DFT results

PbGeP2 in #122, with the lattice vectors of CdGeP2
functional: optB88-vdW
electronic DOS in a window of about ±0.2 eV centered on the Fermi energy: 0.323 states/eV per atom

C12H8O4S4 in #20, biaxially strained by -2.4% in the (001) plane
functional: r²SCAN+D3(BJ)
maximum first-shell bond length around oxygen: 1.447 Å
out-of-plane strain ε_⊥ for the (001) orientation: 1.391 %

Zr2PtSe3Te2S in #8
functional: rev-vdW-DF2
volume per atom: 26.1 Å³ per atom

PbMn3 in #221
functional: DFT-PBEsol
remark: not the ground state
elastic stiffness constant C12: 98.03 GPa
elastic stiffness constant C44: 96.19 GPa
largest atomic spin magnetic moment: 2.394 μB
Poisson's ratio (Hill): 0.316
polycrystalline P-wave velocity: 3.938 km/s
isotropic aggregate V_S: 2.041 km/s